First-principles data

Compound & Space group & Functional & Second-order elastic constant C$_{44}$ [GPa] \\
\hline
Ga$_{2}$TeSe & P6$_{3}$mc & PET-OMat-S+D3(BJ) (machine-learned potential) & 8.24 \\